DFT results

Formula, Case, Functional, Remark, Result
the reaction Rh(Me-amd)(CO)2* → Rh(CO)2* + Me-amd* on Rh(111) precovered with 10.2 Si per nm², "1.57 nm² cell, Me-amd: N,N'-dimethylacetamidinate", RPBE//rev-vdW-DF2, the surface itself rearranges, activation barrier from the adsorbed reactant 0.09 eV; energy of the transition state relative to the gas-phase reactant -1.68 eV
the reaction CH3OH* → CH3* + OH* on Mo(321) precovered with 1.2 C6H6 per nm², 1.67 nm² cell, rev-vdW-DF2, this method missed its lab check on clean surfaces' barriers, activation barrier from the adsorbed reactant 0.79 eV; reverse activation barrier from the separately adsorbed products 3.03 eV